PET-OMat-S (machine-learned potential) predicts that the (0001) surface of VGaSb (space group P3112) (4.6 Å film) has a specific surface energy of 0.63 J m-2.
r²SCAN gives a (010)-oriented surface of Sc2InN3 (space group Immm, No. 71) (9.2 Å thick film) a specific surface energy of 1.17 J m-2.
GGA-PBEsol gives a (110)-oriented surface of MoGeSi (space group I4mm, No. 107) (9.3 Å thick film) (remark: doubtful: it includes the strain energy of another functional's geometry) a specific surface energy of 2.17 J m-2.
MACE-MPA-0 (machine-learned potential) gives the (100) surface of MgZnTe2 (space group Pmn21) (6.7 Å film) a specific surface energy of 0.22 J m-2.
PW91 gives a (11-20)-oriented surface of ScCuS2 (space group P3m1, No. 156) (3.8 Å thick film) (remark: doubtful: it includes the strain energy of another functional's geometry) a specific surface energy of 0.52 J m-2.
GGA-PBEsol gives a (001)-oriented surface of YNbO4 (space group P2/c, No. 13) (5.3 Å thick film) a specific surface energy of 0.94 J m-2.
MACE-MPA-0 (machine-learned potential) predicts that a (001)-oriented surface of AgFeAs (space group P4/nmm, No. 129) (18.0 Å thick film) has a specific surface energy of 0.55 J m-2.
DFT-LDA predicts that the (110) surface of WMoN2 (space group Pmm2) (7.0 Å film) (remark: doubtful: it includes the strain energy of another functional's geometry) has a specific surface energy of 2.39 J m-2.
GGA-PBE gives a (010)-oriented surface of HfTiSi2 (space group P21/m, No. 11) (5.5 Å thick film) (remark: doubtful: it includes the strain energy of another functional's geometry) a specific surface energy of 1.85 J m-2.
WC predicts that a (11-20)-oriented surface of TiRh (space group P-6m2, No. 187) (10.0 Å thick film) (remark: doubtful: it includes the strain energy of another functional's geometry) has a specific surface energy of 1.89 J m-2.
DFT-LDA predicts that a (100)-oriented surface of TiW2 (space group C2/m, No. 12) (7.8 Å thick film) (remark: doubtful: it includes the strain energy of another functional's geometry) has a specific surface energy of 3.31 J m-2.
GGA-PBE gives a (11-20)-oriented surface of In2CO (space group R3m, No. 160) (9.2 Å thick film) a specific surface energy of 0.88 J m-2.
PET-MAD-S 1.6 (machine-learned potential) gives a (110)-oriented surface of zinc blende CdSe (10.9 Å thick film) a specific surface energy of 0.37 J m-2.
GGA-PBEsol predicts that the (10-10) surface of Pb3STe2 (space group P-3m1) (3.9 Å film) (remark: doubtful: it includes the strain energy of another functional's geometry) has a specific surface energy of 0.52 J m-2.
AM05 gives a (100)-oriented surface of Y2Ni2Al (space group Immm, No. 71) (6.2 Å thick film) a specific surface energy of 1.67 J m-2.
GGA-PBE predicts that a (010)-oriented surface of ZrTiO4 (space group Pc, No. 7) (5.0 Å thick film) has a specific surface energy of 0.68 J m-2.
PET-OMat-S (machine-learned potential) predicts that a (111)-oriented surface of Pd (space group Fm-3m, No. 225) (15.9 Å thick film) has a specific surface energy of 1.26 J m-2. Measurements on Pd (fcc, Fm-3m) find a mean surface energy of 2.1 J/m².
rev-vdW-DF2 gives a (11-20)-oriented surface of Pb2SSe (space group R-3m, No. 166) (4.3 Å thick film) a specific surface energy of 0.34 J m-2.
WC gives a (100)-oriented surface of MgSiO3 (space group C2/m, No. 12) (10.3 Å thick film) (remark: doubtful: it includes the strain energy of another functional's geometry) a specific surface energy of 1.35 J m-2.
DFT-LDA gives a (001)-oriented surface of BaSnGe2 (space group Cmcm, No. 63) (5.2 Å thick film) a specific surface energy of 0.59 J m-2.
r²SCAN gives the (110) surface of TaTiAl8 (space group P2/m) (10.2 Å film) (remark: doubtful: it includes the strain energy of another functional's geometry) a specific surface energy of 1.43 J m-2.
GGA-PBE gives a (11-20)-oriented surface of TiNbCN (space group R3m, No. 160) (6.2 Å thick film) a specific surface energy of 2.82 J m-2.
DFT-LDA predicts that a (0001)-oriented surface of Ir3Pt (space group P63/mmc, No. 194) (9.0 Å thick film) (remark: doubtful: it includes the strain energy of another functional's geometry) has a specific surface energy of 2.37 J m-2.
optB88-vdW predicts that the (010) surface of Al4PAs2Sb (space group Cm) (10.2 Å film) has a specific surface energy of 0.82 J m-2.